Calculated properties

compound & system & functional & remark & result \\
\hline
Si4O5N2 on Si(001) & Si dangling bond (backed by three Si, a centre of the Pb family) with added O near the interface, 0.9 Å into the Si from interface 1 & r2SCAN meta-GGA & one site in one model; the site was built around H, so may be tight; a lower structure may be missing; the passivant also bonds to other atoms; its rebonding leaves an atom further out short of a bond; not checked against measurements & E(products) − E(reactants) for passivation by atom exchange with molecular O$_2$, with ε$_F$ at silicon midgap -3.73 eV; H$_2$O-based passivation reaction energy with H$_2$ by-product (negative if exothermic), Fermi energy at mid-gap of silicon -1.24 eV \\
free-standing fluorite (Fm-3m) CeO$_2$(111) slab with 5 cation layers & each face losing 3 O per 51 Å² and gaining 2 F for every O lost & r²SCAN+rVV10 & not checked against measurements & mean bond distance from surface O to its 4 nearest-neighbor cations 2.37 Å; avg. Bader charge of surface O (CN = 4) -1.14 e \\
amorphous In-Ga-Zn oxide (In:Ga:Zn = 4:2:3) & In atom (neighbours O at 2.02, 2.15, 2.15, 2.23 and 2.37 Å; nearest metal Zn at 2.96 Å; 2.27 Å from the defect) at an O vacancy with one H 3.5 Å away (charge 0; as H on metal; the missing O was bonded to 1 In, 1 Ga and 2 Zn; the metals nearest to the vacant site are In at 1.7 Å, In at 2.2 Å, In at 2.3 Å, Zn at 2.9 Å and Ga at 3.4 Å) & LAK on r²SCAN geometries & not checked against measurements; a learned potential made the glass; the isotropic part lacks core polarization; this form is never the stable one in HSE06 & ¹¹⁵In Fermi contact hyperfine coupling 469 MHz; weakest principal hyperfine coupling to the indium-115 nucleus 430 MHz; ¹¹⁵In HFCC (intermediate-magnitude principal component) 431 MHz; principal hyperfine parameter A$_{ii}$ of ¹¹⁵In (largest in magnitude) 545 MHz \\
4H-SiC(000-1) with bilayer-height steps and H termination away from the reaction site & reaction CH3Cl(g) → CH3* + Cl* (dissociative adsorption) at two neighbouring atoms of a step's edge (bare Si and bare Si), surface supercell of 2.62 nm² & HSE06-D3(BJ)//r²SCAN+rVV10 & not checked against measurements; a structure isn't fully relaxed; its electronic state is in doubt & overall reaction energy, from the separated reactants to the product -4.87 eV \\
CH$_3$Br adsorbed at the Si-terminated ZrSi$_2$(021) surface, indexed with c < a < b & - & r²SCAN+rVV10//rev-vdW-DF2 & the same calculation in rev-vdW-DF2 missed its lab check on binding energies & harmonic ΔG$_{ads}$ at 200 °C, 10 Pa 0.53 eV; harmonic ΔG$_{ads}$ at 300 °C, 10 Pa 0.75 eV; harmonic ΔG$_{ads}$ at 400 °C, 10 Pa 0.97 eV \\
hydroxylated cubic bixbyite In$_2$O$_3$(111) (3.4 bridging OH/nm²) & C atom (in C2F3O2; bonded to 2 O and C) of the adsorbed product of the step OH* + CF3COOH → O2CCF3* + H2O, areal coverage of 0.56 per square nanometer & r²SCAN ΔSCF on r²SCAN+rVV10 geometries & not checked against measurements; the product may have lower forms; less sure, as electrons probably drifted into a level that the hole pulls down & BE(C 1s) − BE(C 1s, C bonded to 2 O and C in CF$_3$COOH gas) -3.03 eV; final-state contribution to the C 1s core-level shift relative to C bonded to 2 O and C in gas-phase CF$_3$COOH -2.06 eV \\
N_O with added H near the a-SiO$_2$/a-InGaZnO$_4$ interface & in the amorphous InGaZnO$_4$, 1.1 Å away from interface 2 & HSE06 hybrid DFT & one site in one model; shallow levels aren't counted; the passivant doesn't stay bonded at the defect; includes a wider rearrangement of the stack; a more oxidized form may be more stable; a charge that is stable in HSE06 wasn't tried in r2SCAN & stable charge state at the a-InGaZnO$_4$ VBM 6 e; q at E$_F$ = E$_{CBM}$ of amorphous InGaZnO$_4$ 0.00 e \\
H* on Si-terminated Mo$_3$Si(110) with CH$_3$* preadsorbed at a coverage of 7.4 nm⁻² & A = 1.35 nm² & RPBE//rev-vdW-DF2 & the same calculation in rev-vdW-DF2 missed its lab check on clean surfaces; the layer rearranges into a lower form than its reference & formation energy with H$_2$(g) as the reference state -0.08 eV; adsorption energy penalty vs. the clean surface (positive = weaker binding) -0.15 eV \\
hydroxylated anatase-phase TiO$_2$ (001), terminal OH site density 4.7 per nm² & reaction O-H* + SiH2Cl2 → O-SiH2Cl* + HCl (first ligand exchange), surface supercell of 1.28 nm² & HSE06-D3(BJ)//r²SCAN+rVV10 & not checked against measurements; a more strongly bound state lies off this path & pre-reaction adsorption energy, negative when bound -0.57 eV \\
SiH$_2$I$_2$ adsorbed on silicon-terminated RhSi(011) with the MnP structure (lattice axes b < a < c) and a precoverage of 8.8 Cl per nm² & A = 1.58 nm² & rev-vdW-DF2 & this method missed its lab check on clean surfaces; an adsorbed state may be short-lived; it may split as it lands; it binds differently on the clean surface & adsorption energy penalty vs. the clean surface (positive = weaker binding) 0.05 eV \\
amorphous ternary oxide containing indium and zinc in a mole ratio of 5 to 1 & O atom (neighbours In at 2.17 Å (which has 6 O), In at 2.19 Å (5 O), In at 2.25 Å (5 O), In at 2.41 Å (6 O); 1.79 Å from the defect) at an O vacancy (charge +2; the missing O was bonded to 4 In; nearest metals In at 2.1 Å, In at 2.2 Å, In at 2.3 Å, In at 2.3 Å and In at 3.4 Å), 1 eV line broadening, absolute energy scale set by the measured peak of ZnO & r²SCAN with half a core hole & not checked against measurements; a learned potential made the glass; includes a lasting rearrangement of the glass & O K-edge XAS peak cross-section (1st of 3 peaks) 1.38 Mb; O K-edge XAS peak cross-section (peak 2 of 3) 0.88 Mb; O K-edge XAS peak height (absolute cross section, 3rd of 3 peaks) 0.37 Mb \\
an O vacancy near the interface of SiO2 on Si(111) & 0.6 Å into the amorphous SiO2 from interface 1, at a site bonded to 2 Si & HSE06 hybrid DFT & one site in one model; this method missed its lab check & isotropic 29Si hyperfine parameter at the most spin-polarized atom in charge state +1 -208.0 MHz \\